compound; symmetry; case; functional; remark; result
H interstitial in an amorphous In-Zn mixed oxide (In:Zn = 2:1 by moles of metal); -; number of atoms: 168, sample index: 7; r²SCAN + transition-state theory; "a learned potential made the glass; not checked against measurements"; "DH/DD at 200 °C 1.9; DH/DD at 300 °C 1.7; DH/DD at 400 °C 1.6"
amorphous InGaZnO4 cooled from the melt at 270 K/ps; -; "O atom (neighbours In at 2.09 Å (which has 3 O), In at 2.20 Å (5 O), In at 2.30 Å (6 O); 3.23 Å from the defect) at an O vacancy (charge 0; the missing O was bonded to 3 In and 1 Ga; nearest metals In at 1.5 Å, In at 2.1 Å, In at 2.4 Å, Ga at 2.8 Å and In at 3.7 Å), broadened by 1 eV, energy scale aligned to the experimental peak of ZnO"; r²SCAN with half a core hole; "such values missed their lab check; a learned potential made the glass"; "oxygen K-edge XAS onset (0.25 Mb cross-section threshold) 530.24 eV; E_centroid (O K-edge XAS, 528–548 eV) 537.86 eV; E_peak (O K-edge XAS, peak 1 of 4) 533.2 eV; energy position of oxygen K-edge XANES peak 2 of 4 537.8 eV; hν at O K-edge XAS peak 3 of 4 540.8 eV; location of the 4th of 4 maxima in the O K-edge absorption cross-section 544.0 eV"
diamond(111), with one H on each top C atom, after adsorbing 18.3 O per nm²; -; 0.88 nm^2 surface supercell; r²SCAN+rVV10; this method missed its lab check on level shifts; surface-modification-induced change in vacuum level relative to the electrostatic potential at the slab center 1.95 eV
amorphous InGaZnO_x (In/Ga/Zn molar ratio 10/1/1); -; "O atom (bonded to 2 In and 1 Ga; 3.16 Å from the defect) at an O vacancy with one H 2.7 Å away (charge -1; as H on metal; the missing O was bonded to 3 In; the metals nearest to the vacant site are Ga at 1.6 Å, In at 2.1 Å, In at 2.1 Å, In at 2.2 Å and In at 3.9 Å)"; HSE06 on r²SCAN geometries; "such values missed their lab check; a learned potential made the glass; it may ionize in a larger cell; metals trap two of the electrons, and in HSE06 such forms are almost never as stable as charge +1"; C_Q(¹⁷O) 6.71 MHz
β-Ga2O3 (C2/m) with 4.17% P occupancy of the Ga sublattice (N_P = 1.6×10²¹ cm⁻³); -; charge-neutral periodic doping, site bonded to 4 oxygen atoms, cell fixed to the undoped r2SCAN lattice, dopant site symmetry m, no spin-orbit interaction; LAK on r²SCAN geometries; "not checked against measurements; another form is close in energy, and other methods may prefer it"; "VBM energy of the doped crystal relative to the pristine VBM, after alignment at the host cores 0.008 eV; spectral weight retained by the valence band edge 80 %; P-projected weight of the valence-band edge 0.1 %"
monoclinic (P21/c) HfO2 with La on 6.25% of the cation sites and compensating vacancies on 1.56% of the O sites; -; clamped to the polar phase's (001) plane at 0% biaxial strain, in its own lowest orientation, one quasi-random Hf30La2O63 cell; GGA-PBEsol; not checked against measurements; calculated electronic band gap (counting any defect levels) 3.62 eV
amorphous Ga-Zn oxide (Ga:Zn = 1:1); -; "Zn atom (bonded to 3 O; to 4 O without the defect; 3.99 Å from the defect) at an O vacancy (charge +2; the missing O was bonded to 2 Ga and 1 Zn; nearest metals Ga at 1.7 Å, Ga at 2.0 Å, Zn at 2.3 Å, Ga at 2.6 Å and Ga at 2.7 Å)"; LAK on r²SCAN geometries; "such values missed their lab check; a learned potential made the glass"; ⁶⁷Zn NQCC (C_Q) 48.2 MHz
transition state in the aqueous oxidation of the Si-H bond of Si-H on the dimer of a nine-atom cage cut from Si(100) and capped with H (a cluster model of silicon) by H2SO5; -; "3 further explicit waters, etchant at 1 mol/L, its parts already together, one-step oxidation; at this point: Si-O forms, H-O forms, Si-H breaks, O-O breaks and H transfer"; B3LYP-D4/C-PCM; -; "silicon–hydrogen separation along the bond to the leaving group 1.590 Å; imaginary frequency magnitude 799 cm⁻¹; Si···O distance for the bond being formed 2.959 Å; angle between the forming bond and the leaving-group bond 8 °"
Ni2Si; Pnma; one S atom captured by the Ni monovacancy, lowest of the inequivalent Ni sites, S coordinated by 8 Ni, one Si atom relocated from its own site to an Ni site, vacancy formation included, S from H2S releasing H2, removed Ni referenced to the pure element; RPBE on rescaled r²SCAN geometries; not checked against measurements; "solution energy without ZPE correction 3.59 eV; energy of solution corrected for zero-point vibrations using r2SCAN frequencies 3.51 eV"
cubic BN; -; substitutional Br impurity at the N site, optimal growth conditions for doping, Br at -1.08 eV and N at -2.63 eV on a chemical-potential scale where the pure elements are 0; r²SCAN with HSE06 band edges; "not converged with the cell's size; not checked against measurements"; "E_f(q = +1, EF = E_VBM) 9.66 eV; E_f(q = 0, EF = E_VBM) 14.79 eV; E_f(q = -1, EF = E_VBM) 20.54 eV"
amorphous indium-gallium oxide (1:1 In:Ga); -; "O atom (bonded to 1 In and 2 Ga; 3.75 Å from the defect) at an O vacancy (charge +2; the missing O was bonded to 3 In; nearest metals In at 2.7 Å, In at 2.7 Å, Ga at 2.8 Å, In at 2.9 Å and In at 3.2 Å)"; LAK on r²SCAN geometries; "such values missed their lab check; a learned potential made the glass"; C_Q(¹⁷O) 5.61 MHz
rutile-structured TiO2 with 2 indium substituted for titanium and 1 missing oxygen atom per 24 formula units; -; lowest-energy arrangement identified, zero stress, space group P1, ideal rutile cell setting with a ≤ b; PBEsol on r²SCAN+rVV10 geometries; "not checked against measurements; the rutile cell can't hold a distortion that may lower it"; "⟨Z*aa⟩ of Ti 5.83 e; mean Born effective charge Z*bb of Ti 5.78 e; average c-axis Born charge of titanium 7.09 e; ⟨Z*aa⟩ of In 3.70 e; mean Born effective charge Z*bb of In 3.83 e; average c-axis Born charge of indium 4.01 e"
α-Al2O3; R-3c; substitutional Ta impurity at the Al site, net spin moment: 0 μB for charge +2, 1 μB for charge +1; HISS; such values missed their lab check; "photon energy of vertical emission on electron capture at charge +2, if radiative 3.22 eV; vertical absorption energy for exciting an electron from the defect at charge +1 to the conduction band 5.80 eV; vertical luminescence energy for valence-band hole capture, initial defect charge +1 3.64 eV; vertical photoionization energy for hole emission from charge state +2 6.22 eV"
amorphous In-Ga-Zn oxide (In:Ga:Zn = 1:3:2); -; "In atom (bonded to 6 O; 3.08 Å from the defect) at interstitial H (charge -1; as a hydroxyl; nearest metals Ga at 2.4 Å, Zn at 2.5 Å, In at 2.6 Å, Zn at 2.8 Å and Zn at 2.8 Å)"; LAK on r²SCAN geometries; "such values missed their lab check, which had only other elements; a learned potential made the glass; metals trap two of the electrons, and in HSE06 such forms are almost never as stable as charge +1"; ¹¹⁵In nuclear quadrupole coupling constant (C_Q) 202 MHz
the second transition state in the aqueous cleavage of the B-O bond of B(OH)2-OSi(OH)3 (a cluster model of borosilicate glass) by water; -; "6 further explicit waters, in pure water, associative path; at this point: H transfer"; B3LYP-D4/C-PCM; -; "boron–oxygen separation along the bond to the leaving group 1.463 Å; imaginary frequency magnitude 511 cm⁻¹"
the reaction NH3* + O* → NH2* + OH* on Al-terminated Ni2Al3(10-11); -; -; r²SCAN+rVV10//rev-vdW-DF2; the same calculation in rev-vdW-DF2 missed its lab check; activation barrier from reactants adsorbed at infinite separation 0.45 eV